First-principles data

a-InGaZnO4 (cooling rate 270 K/ps), O atom (neighbours Ga at 1.81 Å (which has 4 O), Ga at 1.82 Å (4 O), Zn at 2.00 Å (4 O); 2.37 Å from the defect) at an O vacancy (charge +2; the missing O was bonded to 1 In, 1 Ga and 1 Zn; nearest metals Zn at 2.0 Å, In at 2.3 Å, Ga at 2.5 Å, Zn at 3.1 Å and In at 3.3 Å); LAK ΔSCF on r2SCAN geometries (remark: not checked against measurements; a learned potential made the glass; without the cell's charged background, about 0.2 eV higher per unit of positive charge); core-level O 1s binding-energy shift (relative to its element's mean in the defect-free film): 1.04 eV
(101)-oriented α-cristobalite SiO2 with 4.9 × 10¹⁴ surface Si-CH3 groups/cm², O atom (in O3; bonded to O, and to C of the surface) of reacted O3 (turned into CH3O3 (with CH3 from the slab, on Si)), surface coverage 0.61 nm⁻²; PBEsol ΔSCF on r2SCAN+rVV10 geometries (remark: not checked against measurements; other products may be lower; less sure, as electrons probably drifted into a level that the hole pulls down); core-level O 1s binding-energy shift (relative to O bonded to O in gaseous O3): -2.74 eV
amorphous indium gallium oxide with an atomic In:Ga ratio of 1:1, O atom (neighbours In at 2.14 Å (which has 6 O), In at 2.17 Å (6 O), In at 2.21 Å (5 O), In at 2.22 Å (5 O); 3.46 Å from the defect) at an O vacancy holding one H (charge +1; as H on metal; the missing O was bonded to 4 In; nearest metals In at 2.2 Å, In at 2.3 Å, In at 2.4 Å, In at 2.5 Å and In at 3.7 Å); HSE06 ΔSCF on r2SCAN geometries (remark: not checked against measurements; a learned potential made the glass; without the cell's charged background, about 0.2 eV higher per unit of positive charge); core-level O 1s binding-energy shift (relative to its element's mean in the defect-free film): 0.16 eV